DFT results

We ran r2SCAN + spin-orbit coupling on Nb4B3C2 (space group Cmcm) (r²SCAN geometry, c < a < b setting) and found that its mean Fermi velocity is 5.76 ×10⁵ m/s.
We ran r2SCAN-D4/SMD//B3LYP-D4 on H3O⁺-assisted Si–O bond scission by HF in the titanium silicate cluster Si(OH)3-OTi(OH)3 in water (with 3 extra water molecules treated explicitly, 1 mol L⁻¹ preassembled etchant, via an associative pathway) (remark: this method missed its lab check; includes the metal's uptake of water; the metal may hold too few waters; forms with a further bridge, which can be much lower, were left out) and found that its Gibbs energy of the third intermediate relative to the separated reactants (adduct, 25 °C) is 21.3 kJ/mol, its Gibbs energy of the fourth transition state relative to the separated reactants (Si-O breaks and H transfer, 25 °C) is 37.3 kJ/mol and its Gibbs energy of the product complex relative to the separated reactants (25 °C) is -0.4 kJ/mol.
When a surface Zr atom (bonded to 7 O; 1.4 Å below the adsorbate-free surface's top heavy atom) beside reacted ClF3 (split into ClF (on O and Zr) and 2 × F (on Zr)) on bare monoclinic ZrO2(-111) (coverage 0.75 per nm²) is calculated with r2SCAN ΔSCF on r2SCAN+rVV10 geometries (remark: its lab check passed, but had no case like this; its calibration, in a metal, may not carry over; other products may be lower; less sure for a transition metal in a compound), the core-level Zr 3d5/2 binding energy (from the vacuum level of the adsorbate-free surface, calibrated to one measured line) is 186.77 eV.
When Si substituting for Al (SiAl) in B2 ruthenium aluminide (space group Pm-3m) is calculated with r2SCAN meta-GGA (remark: not checked against measurements), the relaxation volume is -2.4 Å³, the slope of the formation energy with tensile biaxial strain in the (001) plane is 35 meV/% and the slope of the formation energy with tensile strain under uniaxial stress along [100] is 12 meV/%.
When EtOH adsorbed on bare cubic TaN(100), distorted (coverage 0.65 × 10¹⁴ cm⁻², molecular state) is calculated with vdW-DF2 (remark: the thin slab distorts; the surface is metastable, as it has a lower form), the shortest bond from adsorbate O to surface Ta is 2.29 Å.
When the gas-phase dissociative electron attachment e⁻ + ReF3 → ReF2⁻ + F is calculated with PBE0-D3(BJ)//ωB97X-D3(BJ) (remark: not checked against measurements), the thermochemical threshold energy at 0 K is 2.81 eV.
We ran HSE06 on r2SCAN+rVV10 geometries on zinc blende ZnO doped with 4.17% Ca on the cation sites (stress-free, Zn46Ca2O48 SQS supercell, one configuration) (remark: this method missed its lab check) and found that its theoretical band gap (counting any defect levels) is 2.55 eV.
We ran r2SCAN meta-GGA on amorphous Ru46W28N26 (without spin) (remark: not checked against measurements; a learned potential made the glass; rough, from one cell) and found that its bulk modulus is 260 GPa.
When polar orthorhombic HfO2 (space group 29) with cation-site Sb at 18.8% and compensating O vacancies on 4.69% of the O sublattice (cell and ions relaxed to zero stress, single Hf26Sb6O61 SQS cell, single-domain state, 1 along the long axis, 3 along P measured from the fluorite phase) is calculated with r2SCAN+rVV10, the clamped-ion piezoelectric constant e33 is 0.64 C/m², the internal-strain part of the piezoelectric constant e33 is -1.80 C/m² and the clamped-ion elastic constant C33 is 402 GPa.
We ran r2SCAN meta-GGA on an O atom (bonded to 1 In, 1 Ga and 1 Zn; 2.72 Å from the defect) at interstitial H (charge -1; as a hydroxyl; nearest metals Ga at 2.4 Å, Zn at 2.6 Å, In at 2.8 Å, Zn at 3.3 Å and Zn at 3.4 Å) in low-density non-crystalline InGaZnO4 (mass density 4.75 g/cm³) (remark: such values missed their lab check; a learned potential made the glass; metals trap two of the electrons, and in HSE06 such forms are almost never as stable as charge +1; includes a lasting rearrangement of the glass) and found that its quadrupole coupling C_Q of ¹⁷O is 5.30 MHz and its field-gradient asymmetry η is 0.63.
We ran harmonic transition-state theory on r2SCAN+rVV10//rev-vdW-DF2 on the decomposition of chemisorbed or physisorbed Al(CH3)3I to surface-bound Al(CH3)3 and I on Al/Sc-terminated Al3Sc(111) (remark: the same calculation in rev-vdW-DF2 missed its lab check on barriers) and found that its log10 of the backward rate constant in s⁻¹ (300 °C, per site at unit coverages) is 8.1.
When gaseous TiCl4⁻ (doublet, anion of: titanium tetrachloride) is calculated with ωB97X-D3(BJ), the zero-point energy is 0.127 eV, the lowest harmonic wavenumber is 41 cm-1 and the highest harmonic wavenumber is 435 cm-1.
We ran r2SCAN+rVV10 on isopropoxodimethylaluminium adsorbed on a full inhibitor layer of acetic acid (bound by AcOH → C2H3O2* + ½ H2; 6.7 per nm²), less one molecule per cell, on clean Cu(111) (1.48 nm² surface unit cell) (remark: not checked against measurements) and found that its molecular adsorption energy (negative if bound) is -1.37 eV.
When a tetragonal PbTiO3(001) thin film (space group P4mm) with platinum (001) top and bottom electrodes shorted together (25 cation planes thick, ending in PbO, fcc Pt strained to fit the film, abrupt single-domain model) is calculated with TASK on r2SCAN+rVV10 geometries (remark: the same calculation in HSE06 missed its lab check), the electron barrier (interface that the polarization points away from) is 1.55 eV, the electron barrier (interface that the polarization points toward) is 1.10 eV, the hole barrier (interface that the polarization points away from) is 1.00 eV and the hole barrier (interface that the polarization points toward) is 1.45 eV.
We ran r2SCAN meta-GGA on an O atom (bonded to 4 In; 3.57 Å from the defect) at interstitial H (charge -1; as H on metal; nearest metals In at 1.8 Å, In at 1.9 Å, Ga at 3.1 Å, Ga at 3.3 Å and In at 3.3 Å) in amorphous In-Ga-Zn oxide (In:Ga:Zn = 10:1:1) (remark: not checked against measurements; a learned potential made the glass; usually not the lowest form at this charge; includes a lasting rearrangement of the glass; without the cell's charged background, about 0.2 eV higher per unit of positive charge; with the core hole its sign may differ) and found that its initial-state O 1s binding-energy shift (relative to its element's mean in the defect-free film) is 0.57 eV and its initial-state O 1s binding-energy shift (relative to the same atom without the defect) is -0.09 eV.
When P_Ni in FM Ni(100) (site depth 1.7 Å) is calculated with rev-vdW-DF2, the height of P above the clean surface's top atoms is -1.91 Å, the displacement of P from the lattice site is 0.22 Å, the distance from P to the nearest Ni is 2.24 Å, the Bader charge of P is -0.12 e, the change in the slab's magnetic moment is -3.1 μB and the largest displacement of a host atom is 0.44 Å.
We ran r2SCAN+rVV10//rev-vdW-DF2 on CH3CHC(O)CHC adsorbed on Ru(0001) (remark: the same calculation in rev-vdW-DF2 missed its lab check) and found that its formation energy (against CH4(g), H2O(g) and H2(g)) is 4.26 eV.
When polar orthorhombic HfO2 (Pca21) with clustered Ce dopants on 12.5% of the cation sites (zero stress, Hf28Ce4O64 supercell, homogeneous polarization switching via the tetragonal phase) is calculated with r2SCAN meta-GGA (remark: the same calculation in r2SCAN+rVV10 missed its lab check; real films switch at far lower fields), the intrinsic coercive field from the path's steepest slope (forward) is 14.5 MV/cm and the intrinsic coercive field from the path's steepest slope (backward) is 14.5 MV/cm.
We ran HSE06 hybrid DFT on a vacancy–C defect pair (VSi–CSi) in 4H-silicon carbide (4H polytype, charge -1, spin 3/2, on the hexagonal site of Si and the quasi-cubic site of Si, about Cs symmetry, nucleus: C with 1 C at 1.57 Å and 2 Si at 1.88 to 1.89 Å, with the most spin) and found that its principal ¹³C hyperfine value (smallest in size) is 19.2 MHz, its principal ¹³C hyperfine value (middle in size) is 20.2 MHz, its principal ¹³C hyperfine value (largest in size) is 84.4 MHz and its core-polarization part of the isotropic ¹³C hyperfine coupling is -25.1 MHz.
We ran ωB97M-V//ωB97X-D3(BJ) on Co(SiCl3)(CO)4 → Co(CO)4 + SiCl3 (gas phase) (remark: not checked against measurements; the double hybrid and the other functionals disagree) and found that its bond dissociation energy at 0 K is 2.55 eV.
We ran HSE06 hybrid DFT on wurtzite ZnO with Li on 4.17% of the cation sites and Sc on 4.17% of the cation sites (stress-free, one quasi-random Zn44Li2Sc2O48 cell, single domain) (remark: not checked against measurements) and found that its elastic constant C11 is 202 GPa, its elastic constant C12 is 114 GPa, its elastic constant C13 is 99 GPa, its elastic constant C33 is 198 GPa and its elastic constant C44 is 42 GPa.
We ran r2SCAN+rVV10//rev-vdW-DF2 on H* on Ir(111) with 5.8 pre-adsorbed O* per nm² (1.03 nm² surface supercell) (remark: the same calculation in rev-vdW-DF2 missed its lab check on clean surfaces) and found that its formation energy (against H2(g)) is -0.62 eV and its change in adsorption energy from the clean surface (positive if weaker) is 0.00 eV.
We ran HSE06 on r2SCAN geometries on an O atom (bonded to 3 Ga; 3.78 Å from the defect) at an O vacancy holding one H (charge +1; as H on metal; the missing O was bonded to 3 Ga; nearest metals Ga at 1.8 Å, Ga at 2.0 Å, Ga at 2.3 Å, Ga at 3.1 Å and Ga at 3.2 Å) in non-crystalline Ga2O3 (remark: such values missed their lab check; a learned potential made the glass) and found that its quadrupole coupling C_Q of ¹⁷O is 6.60 MHz.
When the band of the symmetric Si-C stretch of CH3 bonded to Si (one mode per cell) at the reacting site after the step Ge-H* + SiMe3(NMe2) → Ge-SiMe3* + HNMe2 on H-terminated Ge(100)-(2×1) (one H per dimer atom) (1.3 nm² supercell) is calculated with rev-vdW-DF2 (remark: the product may have lower forms), the mean length of the stretching bonds is 1.882 Å.